With DFT-PBEsol, we obtain for ordered Sn<sub>0.5</sub>Si<sub>3.5</sub>C (No. 8) (-0.8% (001) biaxial strain) a volume per atom of 16.7 Å^3/atom.
Calculations on Al<sub>8</sub>CoNiRh<sub>6</sub> (No. 139) (ε<sub>biax</sub> = +3% in the (001) plane, all other strains zero) with DFT-PBEsol yield a computed bandgap energy of 0.00 eV.
With DFT-PBEsol, we obtain for B2 CuTi (Pm-3m) (remark: doubtful) a net magnetic moment μ of 0.44 μB/atom.
Calculations on Sc4AuCu2Zn (R-3m) with DFT-PBEsol yield a density of states within about 0.2 eV of the Fermi energy of 0.780 states/eV per atom, a polycrystalline shear modulus in the Voigt-Reuss-Hill approximation of 40.95 GPa, a Hill-averaged Young's modulus of 107.9 GPa, an elastic constant C<sub>11</sub> of 164.4 GPa, an elastic constant C<sub>12</sub> of 71.57 GPa and an elastic constant C<sub>13</sub> of 61.63 GPa.
With DFT-PBEsol, we obtain for Ruddlesden–Popper K3Cd2F7 (I4/mmm) a volume per atom of 17.6 Å^3/atom.
With DFT-HSE06, we obtain for Ag<sub>3</sub>Cd<sub>2</sub>O<sub>6</sub>Sb (No. 12) an effective mass of electrons of 0.33 m₀.
Calculations on C<sub>4</sub>H<sub>20</sub>B<sub>4</sub>Cl<sub>2</sub>N<sub>2</sub>O<sub>6</sub> (No. 2) (P = 2 GPa) with HSE06+D3 yield a first-shell Cl bond distance (max.) of 2.134 Å and a volume change of -11.53 %.
With B1WC, we obtain for As<sub>2</sub>BaCdCs<sub>2</sub> (No. 107) (remark: doubtful: it includes the strain energy of another functional's geometry) an energy difference ΔE with respect to the P-4m2 ordered configuration of 11.52 meV atom⁻¹.
With DFT-PBEsol, we obtain for BaSe<sub>3</sub>Sm<sub>2</sub> (No. 164) a ρ<sub>calc</sub> of 6.453 g/cm³, an average nearest-neighbor distance ⟨d<sub>NN</sub>⟩ of 3.035 Å, a lattice constant a of 4.316 Å, a c-axis length of 10.77 Å and an average of the 6 shortest interatomic distances from the Sm site of 3.004 Å.
Calculations on HgTe<sub>3</sub>Zn<sub>2</sub> (No. 1) with DFT-PBEsol (remark: doubtful: the gap is so narrow that the bands may be inverted) yield an effective mass of electrons of 0.08 m₀.
Calculations on SiO2 (P212121) (-0.5% biaxial strain in the (001) plane) with DFT-HSE06 yield a computed bandgap energy of 7.42 eV. Experimentally, unstrained SiO2 (amorphous, fused silica) has a band gap of 9.0 eV (298 K).
Calculations on Fe<sub>3</sub>LaTa<sub>2</sub> (No. 123) (alternating spin-up and spin-down (100) planes) with DFT-PBEsol yield a volume per atom of 15.6 Å^3/atom.